First-principles data

| formula | symmetry | system | theory | remark | calculated E_gap [eV] |
|---|---|---|---|---|---|
| ZnSnSSe | P63mc, hexagonal | -1% (0001) biaxial strain | r2SCAN+rVV10 | - | 0.87 |
| MgAg2SnSe4 (magnesium silver tin selenide) | I-42m, tetragonal | +0.75% (110) biaxial strain | TPSSh | - | 0.85 |
| CIAs | Pmmn, orthorhombic | - | HSE06+D3 | - | 3.27 |
| In4HgS3 (indium mercury sulfide) | P2/c, monoclinic | - | SG4 | - | 0.00 |
| NbRuCu4 | F-43m | - | hybrid DFT (HSE06) | - | 0.00 |
| intermetallic Co5PtCu | I4mm, tetragonal | [110]–[001] shear strain: +1.5% | DFT (PBEsol) | - | 0.00 |
| La2STeH2 | P-3m1, trigonal | - | hybrid DFT (HSE06) | doubtful | 2.50 |
| intermetallic Sc3CoPt2 | P4/mmm, tetragonal | ε_biax = +1.5% in the (001) plane, all other strains zero | DFT (LDA) | - | 0.00 |
| NaGaCr2O8 | C2/m | +2.4% biaxial strain in the (100) plane | LAK | - | 2.57 |
| intermetallic MnPtNi2 | P4/mmm, tetragonal | - | WC | - | 0.00 |
| pseudobrookite-type Sc2TiO5 | - | - | DFT (r2SCAN) | - | 3.61 |
| C6H16Al2Cl4N2 | P-1, triclinic | - | HISS | - | 7.72 |
| yttrium borate (YBO3) | R-3c, rhombohedral | - | hybrid DFT (HSE06) | - | 7.08 |
| Au7AgCoSn3 | Imm2 | - | PBEsol+DMFT | - | 0.00 |
| CsMg3CdP3 (cesium magnesium cadmium phosphide) | Pmm2, orthorhombic | - | DFT (PBEsol) | - | 1.20 |
| PrRuSi (praseodymium ruthenium silicide) | P4/nmm, tetragonal | - | DFT (PBEsol) | - | 0.00 |